When rhombohedral CaSiF6 (R-3) is calculated with r²SCAN, the mean Ca on-site force constant is 151 N/m, the mean Si on-site force constant is 637 N/m and the mean F on-site force constant is 183 N/m.

We ran r²SCAN on cubic Sc4C3 (I-43d) and found that its mean α_L (1000 K) is 10.4 10⁻⁶/K and its mean α_L (1300 K) is 10.5 10⁻⁶/K.

We ran r²SCAN on Zn3GaAlSe6 (R3) (at 300 K) and found that its lattice component of thermal conductivity (κ_l) is 6.5 W/m·K, its κ_lat without phonon-isotope scattering is 6.6 W/m·K, its lattice thermal conductivity of a polycrystal with 100 nm grains is 2.8 W/m·K, its phonon thermal diffusivity D_ph is 4.0 mm²/s, its isochoric volumetric heat capacity is 1.62 MJ/(m³ K) and its heat-capacity-weighted mean anharmonic linewidth relative to frequency (%) is 1.3.

When trigonal Sr2BaO3 (P-3m1) is calculated with r²SCAN, the slope of the CB edge energy vs. temperature at room temperature in a fixed cell is -0.05 meV/K, the fixed-lattice zero-point renormalisation of the conduction band edge is -129 meV and the fixed-lattice ΔE_CBM(300 K) is -122 meV.